First-principles data

At the r2SCAN meta-GGA level, the CuAu2AsO4 (010) surface (P1, no. 1) (remark: may be polar) shows an E_surf of 0.48 J m-2. At the r2SCAN meta-GGA level, the Hf2InN (10-12) surface (P63/mmc, no. 194) shows an E_surf of 1.69 J m-2. According to r2SCAN meta-GGA, the Zn2AlO2N (130) surface (Cmc21, no. 36) has an E_surf of 1.51 J m-2. According to r2SCAN+rVV10, the Sr2(O2)F2 (11-1) surface (C2/m, no. 12) has an E_surf of 0.59 J m-2. According to r2SCAN+rVV10, the Zr4GaC2 (001) surface (Cmcm, no. 63) has an E_surf of 2.18 J m-2. At the r2SCAN meta-GGA level, the NdCo2B2 (116) surface (I4/mmm, no. 139) (spin polarisation off) shows an E_surf of 2.17 J m-2. According to r2SCAN meta-GGA, the Ti8Sb (10-10) surface (R-3, no. 148) has an E_surf of 1.78 J m-2. According to r2SCAN meta-GGA, the (110) surface of K2ZnSnSe4 (I-42m) (remark: may be polar) has an E_surf of 0.87 J m-2. According to r2SCAN meta-GGA, the Mg2Ag6Ga3 (1-11) surface (P-1, no. 2) has an E_surf of 0.89 J m-2. At the r2SCAN meta-GGA level, the (10-17) surface of PbGe(BO3)2 (R-3) shows an E_surf of 0.59 J m-2. At the r2SCAN meta-GGA level, the Mg15BeTe8S8 (100) surface (C2, no. 5) shows an E_surf of 0.61 J m-2. At the r2SCAN meta-GGA level, the LiPt2 (100) surface (Fd-3m, no. 227) shows an E_surf of 1.44 J m-2. According to r2SCAN meta-GGA, the Sm2Pd5Cu5 (010) surface (Cmmm, no. 65) has an E_surf of 1.53 J m-2. At the r2SCAN meta-GGA level, the Nb3C2 (20-1) surface (C2/m, no. 12) shows an E_surf of 2.08 J m-2. At the r2SCAN meta-GGA level, the Cs2CdTe2 (010) surface (Ibam, no. 72) shows an E_surf of 0.11 J m-2. At the r2SCAN meta-GGA level, the (01-1) surface of Zn12Ge5O21(SO3) (P1) (remark: perhaps lowered by a distortion) shows an E_surf of 0.86 J m-2. According to r2SCAN+rVV10, the (102) surface of Cu3AlSe4 (I-42m) has an E_surf of 0.64 J m-2. According to r2SCAN meta-GGA, the YAlN2 (010) surface (Pna21, no. 33) has an E_surf of 1.56 J m-2. According to r2SCAN meta-GGA, the aluminum sulfide (130) surface (Cc, no. 9) has an E_surf of 0.60 J m-2. According to r2SCAN+rVV10, the (001) surface of AgCd2AlSe4 (I-42m) has an E_surf of 0.55 J m-2. At the r2SCAN meta-GGA level, the ZrFe4Al8 (111) surface (I4/mmm, no. 139) shows an E_surf of 1.91 J m-2. At the DFT (PBEsol) level, the (10-12) surface of Pd7B3 (P63mc) shows an E_surf of 1.83 J m-2. When the (100) surface of MgO (Fm-3m) is measured, the surface energy is 1.2 J/m² (NaCl structure, (100) face, cleavage). At the r2SCAN+rVV10 level, the B1 magnesium oxide (100) surface shows an E_surf of 1.27 J m-2. According to r2SCAN meta-GGA, the Zr2Ge (11-20) surface (P-62m, no. 189) has an E_surf of 1.96 J m-2. At the r2SCAN meta-GGA level, the Sr24Hf6O35Se (210) surface (P1, no. 1) shows an E_surf of 0.81 J m-2. According to r2SCAN meta-GGA, the Tc3FeAl4 (103) surface (Pmma, no. 51) has an E_surf of 2.09 J m-2. At the r2SCAN meta-GGA level, the NbW7 (321) surface (Im-3m, no. 229) shows an E_surf of 3.71 J m-2. According to r2SCAN meta-GGA, the yttrium metaborate (10-1) surface (C2, no. 5) has an E_surf of 0.97 J m-2. At the r2SCAN+rVV10 level, the SrGeTeO6 (10-12) surface (P312, no. 149) (remark: may be polar) shows an E_surf of 1.23 J m-2. According to r2SCAN meta-GGA, the Si2Se (010) surface (Cmcm, no. 63) has an E_surf of 0.04 J m-2. At the r2SCAN+rVV10 level, the defect chalcopyrite cadmium indium telluride (102) surface shows an E_surf of 0.49 J m-2. At the r2SCAN meta-GGA level, the Zr4PdSi (211) surface (P4/mcc, no. 124) shows an E_surf of 1.83 J m-2.